Simulation summary

When orthorhombic TaTiSi2 (Cmmm, no. 65) is calculated with DFT-PBE, the volume is 15.3 Å³ per atom. We ran r2SCAN+D4 on β-indium(II) selenide (P6_3/mmc, no. 194) ((0001) biaxial strain, ε∥ = +1.6%, ε⊥ = 0) and found that its elastic strain energy is 4.204 meV per atom and its mean in-plane normal stress in the tension-positive convention is 1.359 GPa.